r2SCAN+rVV10 run on tetragonal Hf2 N2 Te1 (space group #139) finished: volume per atom = 17 Å³/atom
r2SCAN+D4 run on U2RhBi2 (space group Pn-3m) finished: heat of formation = -0.4 eV/atom
HSEsol run on orthorhombic Cl6 In1 Rb1 Sn1 (space group #33) finished: magnetization M = 0.0 μB per atom
r2SCAN+U run on rhombohedral Ca1 Ni4 O8 (space group #166) finished: volumetric swelling on lithium uptake = -2.8 %, average lithium insertion voltage = 3.38 V, mean binding energy of lithium in the interstices = 3.38 eV/atom, lithium uptake in atoms per formula unit = 2, energy of the Li-filled structure relative to competing phases = 41 meV atom⁻¹
PBE run on rhombohedral Al3 Ca2 Ru1 (space group #166), no spin finished: mass density = 3.66 g/cm³, cohesive energy = 3.83 eV/atom, electronic DOS g(E_F) = 0.79 per eV per atom
r2SCAN run on orthorhombic B1 O4 V2 (space group #62) finished: heat of formation = -2.6 eV/atom
r2SCAN run on tetragonal H1 Te1 U1 (space group #129) finished: magnetization M = 1.0 μB per atom
r2SCAN+rVV10 run on monoclinic Ag1 Au1 Br3 Cl1 (space group #9) finished: mass density = 6.25 g/cm³, formation energy ΔE_cp relative to the most competing phases = 41 meV atom⁻¹, cohesive energy = 2.45 eV/atom